Computed values

the breaking of the In-N bond in [In(OH)3-NH2]⁻ (a model cluster for InN under alkaline conditions) by H3PO4 in aqueous solution (3 further explicit waters, etchant at 1 mol/L, a path on which the metal first binds the new group) was studied in PBE0-D3(BJ)/SMD//B3LYP-D4 (remark: this method missed its lab check; the change with temperature is unreliable; the metal has fewer neighbors than in many solids, so may react far more easily than its film; the metal may hold too few waters; ωB97M-V's barriers on metals are below measured ones), where its log10 k (Eyring, per bond, k in s⁻¹, 80 °C, 1 M etchant) equals 5.3 and its log10 k (Eyring, per bond, k in s⁻¹, 160 °C, 1 M etchant) equals 6.7.

Within r²SCAN-D4/SMD//B3LYP-D4, water-induced Si–O bond scission of Si(OH)2F-OH in aqueous medium (3 further explicit waters, in pure water, associative path) (remark: this method missed its lab check; the change with temperature is unreliable) is found to have a lg(k/s⁻¹) per bond from Eyring theory in pure H2O at 80 °C of 4.8 and a lg(k/s⁻¹) per bond from Eyring theory in pure H2O at 160 °C of 4.4.

aqueous-phase Si–N bond breaking by H3PO4 in silicon nitride modeled by the Si(OH)3-NHSiH3 cluster (no further explicit waters, etchant at 1 mol/L, associative path) was studied in LC-ωPBE-D3(BJ)/SMD//B3LYP-D4 (remark: this method missed its lab check; the change with temperature is unreliable; ωB97M-V's Si-N barriers are far below those from measured etch rates), where its log10 k (Eyring, per bond, k in s⁻¹, 80 °C, 1 M etchant) equals 7.1 and its log10 k (Eyring, per bond, k in s⁻¹, 160 °C, 1 M etchant) equals 6.5.

Within ωB97M-V/C-PCM//B3LYP-D4, the aqueous cleavage of the Si-H bond of SiH3-H by water (helped by NH3) (3 further explicit waters, etchant at 1 mol/L, associative path) (remark: this method missed its lab check; the change with temperature is unreliable; rough, as its top isn't a saddle) is found to have a log10 k (Eyring, per bond, k in s⁻¹, 80 °C, 1 M etchant) of -2.7.

Within LC-ωPBE-D3(BJ)/SMD//B3LYP-D4, the aqueous oxidation of the Si-H bond of SiF3-H by peracetic acid with HF (3 further explicit waters, etchant at 1 mol/L, its parts already together, multistep oxidation) (remark: this method missed its lab check; the change with temperature is unreliable) is found to have a per-bond log10 TST rate (rate in s⁻¹) for 1 M preassociated etchant at T = 80 °C of -1.8.

the aqueous cleavage of the Si-Ge bond of SiH2-Ge on an edge of a ten-atom cage cut from silicon and capped with H, as on a (100) face, with Si elsewhere (a cluster model of SiGe) by water (3 further explicit waters, in pure water, direct path with no adduct) was studied in LC-ωPBE-D3(BJ)/SMD//B3LYP-D4 (remark: this method missed its lab check; the change with temperature is unreliable; ωB97M-V's barriers for Ge and SiGe are far above those from measured etch rates), where its lg(k/s⁻¹) per bond from Eyring theory in pure H2O at 80 °C equals -5.0 and its lg(k/s⁻¹) per bond from Eyring theory in pure H2O at 160 °C equals -3.2.

the aqueous cleavage of the Si-O bond of Si(OH)2-O in the ring Si(OH)2O(SiH2O)4 (a cluster model of SiO2) by OH⁻ with N(CH3)4⁺ (3 further explicit waters, etchant at 1 mol/L, its parts already together, associative path) was studied in PBE0-D3(BJ)/SMD//B3LYP-D4 (remark: this method missed its lab check; the change with temperature is unreliable), where its per-bond log10 TST rate (rate in s⁻¹) for 1 M preassociated etchant at T = 80 °C equals 2.1.

the acid attack by aqueous H3O⁺ on Ge(OH)3-OH that hydrolyzes its Ge-O bond (3 further explicit waters, etchant at 1 mol/L, associative path) was studied in r²SCAN-D4/SMD//B3LYP-D4 (remark: this method missed its lab check; the change with temperature is unreliable; probably too high, as the hydronium must stay beside the bond), where its log10 k (Eyring, per bond, k in s⁻¹, 80 °C, 1 M etchant) equals 5.7 and its log10 k (Eyring, per bond, k in s⁻¹, 160 °C, 1 M etchant) equals 5.1.

the aqueous oxidation of the Ge-Si bond of GeH2(SiH3)-SiH3 (a cluster model of SiGe) by H2O2 (no further explicit waters, etchant at 1 mol/L, one-step oxidation) was studied in r²SCAN-D4/SMD//B3LYP-D4 (remark: this method missed its lab check; the change with temperature is unreliable; another saddle is lower in this method; ωB97M-V's barriers for Ge and SiGe are far above those from measured etch rates), where its log10 k (Eyring, per bond, k in s⁻¹, 80 °C, 1 M etchant) equals -11.3.

Within LC-ωPBE-D3(BJ)/SMD//B3LYP-D4, cleavage of the Si–C bond in Si(OH)3-CH3, a molecular model of low-k organosilicate glass, by the F⁻ ion in water (no further explicit waters, etchant at 1 mol/L, associative path) (remark: this method missed its lab check; the change with temperature is unreliable; B3LYP-D4 and ωB97M-V disagree, so the saddle may be misplaced; with so few waters the barrier may be far off) is found to have a log10 k (Eyring, per bond, k in s⁻¹, 80 °C, 1 M etchant) of -6.3.

Within r²SCAN-D4/SMD//B3LYP-D4, aqueous-phase oxidative attack of H2SO5 on the Ge–Ge bond of a GeH(GeH3)2-GeH3 cluster representing germanium (3 further explicit waters, etchant at 1 mol/L, its parts already together, one-step oxidation) (remark: this method missed its lab check; the change with temperature is unreliable; B3LYP-D4 and ωB97M-V disagree, so the saddle may be misplaced; ωB97M-V's barriers for Ge and SiGe are far above those from measured etch rates) is found to have a per-bond log10 TST rate (rate in s⁻¹) for 1 M preassociated etchant at T = 80 °C of -0.8 and a per-bond log10 TST rate (rate in s⁻¹) for 1 M preassociated etchant at T = 130 °C of -0.2.

the aqueous-phase reaction of F⁻ with SiF3-SiH2OH (Si cluster model) that breaks the Si-Si bond (3 further explicit waters, etchant at 1 mol/L, associative path) was studied in ωB97M-V/C-PCM//B3LYP-D4 (remark: this method missed its lab check; the change with temperature is unreliable), where its log10 k (Eyring, per bond, k in s⁻¹, 80 °C, 1 M etchant) equals 1.2.

Within PBE0-D3(BJ)/SMD//B3LYP-D4, aqueous-phase scission of the aluminum–nitrogen bond in AlF2(H2O)-NHAl(OH)2(H2O) (a molecular model for AlN) by the HF2⁻ ion (3 further explicit waters, etchant at 1 mol/L, a path on which the metal first binds the new group) (remark: this method missed its lab check; the change with temperature is unreliable; the metal has fewer neighbors than in many solids, so may react far more easily than its film; the metal may hold too few waters; ωB97M-V's barriers on metals are below measured ones; forms with a further bridge, which can be much lower, were left out) is found to have a log10 k (Eyring, per bond, k in s⁻¹, 80 °C, 1 M etchant) of 7.7.

the aqueous cleavage of the Si-N bond of SiF3-NHSiH3 (a cluster model of silicon nitride) by HF (4 further explicit waters, etchant at 1 mol/L, associative path) was studied in LC-ωPBE-D3(BJ)/SMD//B3LYP-D4 (remark: this method missed its lab check; the change with temperature is unreliable; ωB97M-V's Si-N barriers are far below those from measured etch rates), where its log10 k (Eyring, per bond, k in s⁻¹, 80 °C, 1 M etchant) equals 5.7.

the reaction of H3O⁺(aq) with the SiO2 model cluster SiF3-OSiH3 that hydrolyzes the Si–O bond (no further explicit waters, etchant at 1 mol/L, associative path) was studied in LC-ωPBE-D3(BJ)/SMD//B3LYP-D4 (remark: this method missed its lab check; the change with temperature is unreliable; with so few waters the barrier may be far off), where its log10 k (Eyring, per bond, k in s⁻¹, 80 °C, 1 M etchant) equals -4.9 and its log10 k (Eyring, per bond, k in s⁻¹, 160 °C, 1 M etchant) equals -2.8.

aqueous-phase scission of the tungsten–oxygen bond in WO2(OH)-OWO2OH (a molecular model for WO3) by the OH⁻ ion (3 further explicit waters, etchant at 1 mol/L, hydrolysis) was studied in PBE0-D3(BJ)/SMD//B3LYP-D4 (remark: this method missed its lab check; the change with temperature is unreliable; the vibrations don't confirm a saddle; the metal has fewer neighbors than in many solids, so may react far more easily than its film; the metal may hold too few waters; ωB97M-V's barriers on metals are below measured ones; forms with a further bridge, which can be much lower, were left out), where its log10 k (Eyring, per bond, k in s⁻¹, 80 °C, 1 M etchant) equals 6.8.